Computed values

Formula; Case; Functional; Remark; Result
pristine molybdenum (110) substrate; Sn atom (bonded to 4 N, and to 2 Mo of the surface) of intact adsorbed Sn(NMe2)4, adsorbed at an areal density of 0.89/nm²; r2SCAN+rVV10; at best metastable, as a reacted form is lower; "d_min(Sn–N) 2.07 Å; d_max(Sn–N) 2.31 Å; d(Sn–Mo_surf) 2.91 Å; height relative to the topmost heavy atom of the surface before adsorption 2.6 Å"
amorphous Si3N4 surface with 4.3 NH2 and 4.3 NH groups per nm²; Sn atom (bonded to 4 N, and to N of the surface) of intact adsorbed Sn(NMe2)4, adsorbed at an areal density of 0.86/nm²; r2SCAN+rVV10; "one small patch, and a learned potential made the glass; the surface is metastable, as it has a lower form; partly dissociated, with a bond stretched by over 18%; a bond of the surface opens"; "d_min(Sn–N) 2.05 Å; d_max(Sn–N) 2.40 Å; d(Sn–N_surf) 2.25 Å; height relative to the topmost heavy atom of the surface before adsorption 1.3 Å"
gaseous tris(dimethylamido)(methyl)tin (SnMe(NMe2)3); Sn atom (bonded to 3 N and C), free gas-phase molecule; r2SCAN+rVV10; -; "d_min(Sn–N) 2.03 Å; d_max(Sn–N) 2.04 Å; bonded Sn–C distance 2.14 Å"
bare CoSi2(111), ending in a Si-Co-Si trilayer; "Sn atom (in C6H18N3Sn; bonded to 3 N, and to Co and 2 Si of the surface) of reacted Sn(NMe2)4 (split into C6H18N3Sn (on Co and Si) and C2H6N (on Si)), coverage 0.91 per nm²"; r2SCAN+rVV10; other products may be lower; "d_min(Sn–N) 2.04 Å; d_max(Sn–N) 2.33 Å; d(Sn–Co_surf) 2.61 Å; min. Sn-Si bond length (to surface) 2.70 Å; maximum Sn–Si bond distance to the substrate 2.80 Å; height relative to the topmost heavy atom of the surface before adsorption 1.8 Å"
α-cristobalite SiO2(101) surface with 2.4 OSi(CH3)3 and 2.4 OH groups per nm²; "Sn atom (in C4H12N2Sn, which has no bond to the surface; bonded to 2 N) of reacted Sn(NMe2)4 (split into C4H12N2Sn (with no bond to the surface), C2H6N (on Si) and C3H9N (with CH3 from the slab, with no bond to the surface)), adsorbed at an areal density of 0.61/nm²"; r2SCAN+rVV10; "one of several forms of this termination; other products may be lower"; "d_min(Sn–N) 2.08 Å; d_max(Sn–N) 2.09 Å; height relative to the topmost heavy atom of the surface before adsorption 2.3 Å"